crystal	case	functional	remark	change in vacuum level on surface modification, aligned to the potential in the slab interior [eV]
Ge(111) whose top Ge atoms each carry one Cl, after 21.7 O per nm² have adsorbed	1.25 nm² slab cell	r²SCAN+rVV10	a rebuilt layer, which a real surface needn't reach; this method missed its lab check on level shifts	-0.38